Calculated properties

crystal	symmetry	case	theory	result
Ga6As5Sb	P3m1	indium incorporated on the gallium sublattice (site 2 of 6), substitution level 1/18	DFT-LDA	calculated occupied-unoccupied gap 0.000 eV
V8W5	R-3m	neutral missing tungsten atom (6-fold site), 52 atoms per supercell	r2SCAN meta-GGA	average outward relaxation of the first-neighbor shell around the defect -0.241 angstrom; largest atomic shift in the host crystal 0.269 angstrom
MoPt3	I4/mmm	-	PET-MAD-S 1.6 (machine-learned potential)	atomic volume 15.2 Å³ per atom
Cd5Se2Te3	Imm2	(100) facet, 4.5 Å thick	r2SCAN meta-GGA	surface energy per unit area 0.25 J m⁻²